Simulation summary

elementary step *BN → *B + *N on the Si-terminated (10-12) surface of TaSi2 by harmonic transition-state theory on optB88-vdW//rev-vdW-DF2 (remark: the same calculation in rev-vdW-DF2 missed its lab check on barriers; the surface itself rearranges) → 300 °C reverse rate constant per site at unit coverages, log10(k/s⁻¹) 3.6
surface reaction Nb(CH3)2_ads → Nb(CH3)_ads + CH3_ads on NbSi2(10-12), Si termination by harmonic transition-state theory on r2SCAN+rVV10//rev-vdW-DF2 (remark: the same calculation in rev-vdW-DF2 missed its lab check on barriers) → 300 °C reverse rate constant per site at unit coverages, log10(k/s⁻¹) 6.3
surface reaction Si3H8* + Cl* → SiH3SiH2SiH2* + HCl* on the Si-terminated Mo5Si3(110) surface by harmonic transition-state theory on optB88-vdW//rev-vdW-DF2 (remark: the same calculation in rev-vdW-DF2 missed its lab check on barriers; a bond is so stretched that an adsorbate may be little more than its pieces; only an estimate, as no saddle converged; a reactant or product has no intact minimum) → 300 °C reverse rate constant per site at unit coverages, log10(k/s⁻¹) 12.3
elementary step CHC* → C2* + H* at the Al/Co-terminated (110) surface of CoAl by harmonic transition-state theory on optB88-vdW//rev-vdW-DF2 (remark: the same calculation in rev-vdW-DF2 missed its lab check on barriers; the program warned about an electronic state) → 300 °C reverse rate constant per site at unit coverages, log10(k/s⁻¹) 3.8
the reaction N2* → 2 N* on Rh(111) precovered with 11.9 F per nm², 1.01 nm² cell by harmonic transition-state theory on RPBE//rev-vdW-DF2 (remark: the layer rearranges into a higher form than its reference, and a lower one may exist) → 300 °C reverse rate constant per site at unit coverages, log10(k/s⁻¹) -18.2, base-10 logarithm of the reaction probability per incident gas molecule at 300 °C, if not blocked by the layer -50.9
elementary step AlHCl* → AlCl* + H* at the Al/Ir-terminated (110) surface of IrAl by harmonic transition-state theory on RPBE//rev-vdW-DF2 → 300 °C reverse rate constant per site at unit coverages, log10(k/s⁻¹) 11.0
reaction 2 NH2* → NH3* + NH* on N/Ti-terminated TiN(100) by harmonic transition-state theory on rev-vdW-DF2 (remark: this method missed its lab check on barriers; a lower minimum than the products' lies just after the saddle) → 300 °C reverse rate constant per site at unit coverages, log10(k/s⁻¹) 13.1
elementary step Ir(C2H4)Cl2* + * → IrCl2* + C2H4* on Ir(111) by harmonic transition-state theory on optB88-vdW//rev-vdW-DF2 (remark: the same calculation in rev-vdW-DF2 missed its lab check on barriers; a bond is so stretched that an adsorbate may be little more than its pieces) → 300 °C reverse rate constant per site at unit coverages, log10(k/s⁻¹) 6.3
the reaction Si2H6* + I* → SiH3SiH2* + HI* on Si-terminated ZrSi2(021) (axes c < a < b) by harmonic transition-state theory on RPBE//rev-vdW-DF2 (remark: the path may rise further; only an estimate, as no saddle converged) → 300 °C reverse rate constant per site at unit coverages, log10(k/s⁻¹) 9.2
O2* dissociation into 2 O* on the Si-terminated PtSi(011) surface (lattice parameters b < a < c) by harmonic transition-state theory on r2SCAN+rVV10//rev-vdW-DF2 (remark: the same calculation in rev-vdW-DF2 missed its lab check on barriers; the surface itself rearranges; it probably has a faster way to split; no saddle, as the path falls straight to the products; a reactant or product has no intact minimum) → 300 °C reverse rate constant per site at unit coverages, log10(k/s⁻¹) -14.0
the reaction Si3H8* + F* → SiH3SiH2SiH2* + HF* on Si-terminated C49-TiSi2(021) (axes a < c < b) by harmonic transition-state theory on RPBE//rev-vdW-DF2 (remark: the surface itself rearranges; a lower path, on which other bonds change too, may exist; a much lower path may exist) → 300 °C reverse rate constant per site at unit coverages, log10(k/s⁻¹) -2.7
CHOH(ad) → COH(ad) + H(ad) on β-Mo2N(001) (Mo/N-terminated) by harmonic transition-state theory on RPBE//rev-vdW-DF2 (remark: only an estimate, as no saddle converged) → 300 °C reverse rate constant per site at unit coverages, log10(k/s⁻¹) 6.2
adsorbed AlH(CH3)2I + adsorbed Cu → adsorbed Al(CH3)2I + adsorbed CuH on Al-terminated θ-CuAl2(001) by harmonic transition-state theory on rev-vdW-DF2 (remark: this method missed its lab check on barriers; only an estimate, as no saddle converged) → 300 °C reverse rate constant per site at unit coverages, log10(k/s⁻¹) 4.0
dissociation of adsorbed SiH3CH3 to adsorbed CH3 and SiH3 on Sc/Si-terminated ScSi(010) (c < a < b setting) by harmonic transition-state theory on RPBE//rev-vdW-DF2 (remark: the program warned about an electronic state) → 300 °C reverse rate constant per site at unit coverages, log10(k/s⁻¹) 7.2
reaction SiO* → O* + Si* on Ru/Si-terminated CsCl-type RuSi(110) by harmonic transition-state theory on r2SCAN+rVV10//rev-vdW-DF2 (remark: the same calculation in rev-vdW-DF2 missed its lab check on barriers) → 300 °C reverse rate constant per site at unit coverages, log10(k/s⁻¹) 8.0, reactive sticking coefficient at 300 °C (log10) 0.0
formation of Al(CH3CH(CH2)CH3)2* and CH3CH(CH2)CH3* from Al(CH3CH(CH2)CH3)3* on the NiAl(110) slab with both Al and Ni in the terminating layer by harmonic transition-state theory on RPBE//rev-vdW-DF2 → 300 °C reverse rate constant per site at unit coverages, log10(k/s⁻¹) 6.1, reactive sticking coefficient at 300 °C (log10) -14.0
the reaction BHI2* → BI2* + H* on Cu(111) by harmonic transition-state theory on RPBE//rev-vdW-DF2 (remark: only an estimate, as no saddle converged) → 300 °C reverse rate constant per site at unit coverages, log10(k/s⁻¹) 8.2, reactive sticking coefficient at 300 °C (log10) -7.9
SiCl3I* → SiCl3* + I* on the Si-terminated Mo3Si(110) surface by harmonic transition-state theory on optB88-vdW//rev-vdW-DF2 (remark: the same calculation in rev-vdW-DF2 missed its lab check on barriers; DFT didn't follow the whole path) → 300 °C reverse rate constant per site at unit coverages, log10(k/s⁻¹) -1.0, reactive sticking coefficient at 300 °C (log10) 0.0
bond scission of adsorbed MoOI4 that gives MoOI3* and I* on molybdenum (321) by harmonic transition-state theory on rev-vdW-DF2 (remark: this method missed its lab check on barriers; a pose with a barely broken bond is lower) → 300 °C reverse rate constant per site at unit coverages, log10(k/s⁻¹) -4.6
loss of one O atom from adsorbed CO2 to the Ru(10-15) surface, leaving CO* and O*, at an oxygen precoverage of 8.9 atoms per nm², slab area 1.35 × 10⁻¹⁴ cm² per cell by harmonic transition-state theory on optB88-vdW//rev-vdW-DF2 (remark: the same calculation in rev-vdW-DF2 missed its lab check on clean surfaces' barriers; the layer rearranges into a higher form than its reference, and a lower one may exist; the barrier may be too high, as the path starts above the reactants' lowest state; the search may have missed a lower arrangement of the layer) → 300 °C reverse rate constant per site at unit coverages, log10(k/s⁻¹) 6.5
dissociation of SiCl3N(C(CH3)(NCH(CH3)2))(CH(CH3)2)* into SiCl2N(C(CH3)(NCH(CH3)2))(CH(CH3)2)* and Cl* on the Si-terminated CoSi2(111) surface by harmonic transition-state theory on RPBE//rev-vdW-DF2 → 300 °C reverse rate constant per site at unit coverages, log10(k/s⁻¹) -4.1, reactive sticking coefficient at 300 °C (log10) -27.3
the reaction MoO2Cl* → MoOCl* + O* on Si-terminated tetragonal MoSi2(112) by harmonic transition-state theory on optB88-vdW//rev-vdW-DF2 (remark: the same calculation in rev-vdW-DF2 missed its lab check on barriers; the saddle has no imaginary mode on a rigid slab) → 300 °C reverse rate constant per site at unit coverages, log10(k/s⁻¹) 4.0
conversion of adsorbed WCl5 and adsorbed silicon into adsorbed WCl4 and adsorbed SiCl on W(110) by harmonic transition-state theory on r2SCAN+rVV10//rev-vdW-DF2 (remark: the same calculation in rev-vdW-DF2 missed its lab check on barriers; only an estimate, as no saddle converged) → 300 °C reverse rate constant per site at unit coverages, log10(k/s⁻¹) 3.2
elementary step AlFI* → AlF* + I* at the Al/Rh-terminated (110) surface of RhAl by harmonic transition-state theory on rev-vdW-DF2 (remark: this method missed its lab check on barriers; DFT didn't follow the whole path) → 300 °C reverse rate constant per site at unit coverages, log10(k/s⁻¹) 6.6